Calculated properties

Crystal; Symmetry; System; Functional; Remark; Result
AcSi2; P6/mmm; (21-30) surface; PBEsol; -; γ_surf 0.85 J m⁻²
rhombohedral SrCaAlTaO6; R3, rhombohedral; -; r2SCAN; -; net spin moment 0.00 μ_B/atom
Zn6Ni23FeO30; Cm; -; r2SCAN+U; -; net spin moment 0.10 μ_B/atom
cubic Ti13Ir4Pd15N6; Pm-3m, cubic; -; PBEsol; -; net spin moment 0.00 μ_B/atom
cubic antiperovskite Sr3GeO; Pm-3m, cubic; -; HSE06; -; calculated bandgap 0.24 eV
tetragonal Cu16ReB15S32; P-4, tetragonal; -; r2SCANh; -; average volume per atom 14.3 A^3/atom
tetragonal RaCuO2; P4_2/mmc, tetragonal; -; r2SCAN+U; -; average volume per atom 16.0 A^3/atom
(211)-oriented tetragonal Be(NO3)2 surface; I-42d, tetragonal; -; r2SCAN+rVV10; may be polar; γ_surf 0.34 J m⁻²
trigonal Th2Pa2O9; P-3m1, trigonal; -; r2SCAN; -; "shear modulus G 75 GPa; Young's modulus (Y) 202 GPa"
CsSc2Zr2N5; Cmmm; -; r2SCAN; -; bulk modulus B_0 155 GPa
(110)-oriented orthorhombic HgAlSiAs3 surface; C222, orthorhombic; -; r2SCAN+rVV10; -; γ_surf 0.74 J m⁻²
Gd3HfO5N; Cmc21; (010) surface; r2SCAN; -; γ_surf 1.26 J m⁻²
(210)-oriented orthorhombic Ba3SnSi3Se surface; Pnma, orthorhombic; -; r2SCAN+rVV10; -; γ_surf 0.60 J m⁻²
orthorhombic Mg3Cu3Ga8; Immm, orthorhombic; -; r2SCAN; -; "shear modulus G 36 GPa; Young's modulus (Y) 95 GPa"
orthorhombic Ra2PtAu2; Cmcm, orthorhombic; -; r2SCAN; -; net spin moment 0.00 μ_B/atom
columbite-type magnesium metaniobate; -; -; r2SCAN; -; bulk modulus B_0 150 GPa
delafossite silver indium oxide; R-3m, rhombohedral; -; r2SCAN; -; energy cost of the most favourable interchange of two atoms of different species 3.83 eV
hexagonal Ti4Au3N2; P6_3/mmc, hexagonal; -; r2SCAN; -; "theoretical density 10.78 g/cm³; energy above the lowest-energy combination of other phases 61 meV per atom; E_coh per atom 5.39 eV per atom; D(E_F) 0.74 per eV per atom"
(130)-oriented monoclinic Rb3Er2SbS6 surface; C2/m, monoclinic; -; r2SCAN; -; γ_surf 0.44 J m⁻²
orthorhombic Sc3O4F; Pnma, orthorhombic; -; r2SCAN; -; net spin moment 0.00 μ_B/atom
(100)-oriented orthorhombic Ir2Te3Se3 surface; Pmn2_1, orthorhombic; -; r2SCAN+rVV10; -; IP 4.98 eV
La8Ru2Bi7; R-3m; -; r2SCAN; -; "largest atomic magnetic moment 0.63 μ_B; magnetisation μ_0M 0.00 T; absolute value of the spin polarization at E_F 0.00 %; energy gain of the FM state over the most stable alternative spin configuration -5 meV per magnetic atom"
rhombohedral Er2ScNi2; R-3, rhombohedral; -; r2SCAN; -; average volume per atom 20.2 A^3/atom
orthorhombic Ca3O(CO4); Pnma, orthorhombic; -; r2SCAN; -; net spin moment 0.00 μ_B/atom